r2SCAN predicts that a Bi atom occupying a Se lattice site (Bi_Se) in CuGePSe [R3m, rhombohedral] (1/13 substitution) has a DOS within ~0.4 eV of EF of 0.220 states/eV per atom.
HISS predicts that the (010) surface of ClO2SbSr [P21/m, monoclinic] (12.5 Å thick) (remark: doubtful: it includes the strain energy of another functional's geometry) has a surface energy σ of 0.42 J/m².